- B2O3 [Pbcn, #60]: derived from r2SCAN and from diffusion Monte Carlo on cohesion (with LDA's fixed nodes) cohesive energy per unit volume from diffusion Monte Carlo 0.892 eV/Å³